First-principles data

Compound & Space group & Case & Functional & Remark & Result \\
\hline
C & Fd-3m & Al on C's site next to N on C's site, charge +1, spin 1/2, about Cs symmetry, nucleus: C with 4 C at 1.53 to 1.54 Å, 2.37 Å from the atom with the most spin, mean of 2 alike & r2SCAN on HSE06 geometries & probably depends on the cell's size; in a test radical the isotropic part was over 25% off the all-electron value & isotropic ¹³C hyperfine coupling a 7.46 MHz; axial ¹³C hyperfine coupling b (A∥ = a + 2b) 3.60 MHz \\
HfZrO$_{4}$ & Pc & Mg$_\text{Hf}$–C$_\text{O}$ pair, polar orthorhombic phase, Hf and Zr in alternate (001) planes, charge +1, spin 1/2, on the O site with 2 Hf and 1 Zr at a mean 2.11 Å, about C1 symmetry, nucleus: C with 2 O at 1.38 to 1.41 Å, 1 Mg at 2.23 Å and 1 Hf at 2.26 Å, part of the defect and with the most spin & HSE06 & this charge is never the stable one & isotropic ¹³C hyperfine coupling a 71.8 MHz; axial ¹³C hyperfine coupling b (A∥ = a + 2b) 61.1 MHz; net spin on the atom (in its Voronoi cell) 0.569 electrons; net s spin on the atom (in its PAW sphere) 0.020 electrons; net p spin on the atom (in its PAW sphere) 0.303 electrons \\
4H-SiC & - & Ag$_\text{Si}$, 4H polytype, charge -1, spin 1, on the hexagonal site of Si, about C3v symmetry, nucleus: C with 4 Si at 1.88 to 1.89 Å, 2.91 Å from the atom with the most spin, mean of 3 alike & PBEsol on HSE06 geometries & - & isotropic ¹³C hyperfine coupling a 3.19 MHz; axial ¹³C hyperfine coupling b (A∥ = a + 2b) 1.19 MHz; net spin on the atom (in its Voronoi cell) 0.021 electrons \\
HfO2 & Pca21 & C on O's site next to C on O's site, charge -1, spin 1/2, on the O site with 4 Hf at a mean 2.18 Å and the O site with 4 Hf at a mean 2.18 Å, about C1 symmetry, nucleus: C with 1 C at 1.48 Å and 4 Hf at 2.18 to 2.52 Å, part of the defect and with the most spin & r2SCAN on HSE06 geometries & the electron may be partly the host's own; in a test radical the isotropic part was over 25% off the all-electron value & isotropic ¹³C hyperfine coupling a 55.1 MHz; axial ¹³C hyperfine coupling b (A∥ = a + 2b) 38.6 MHz \\